Calculated properties

crystal  symmetry  case  theory  theoretical smallest direct gap [eV]
cubic LiTiPtIn  F-43m, no. 216  -  PBE0  2.584
Cs2PoBrCl5  I4mm  +3% biaxial strain in the (100) plane, other dimensions held  TASK  4.384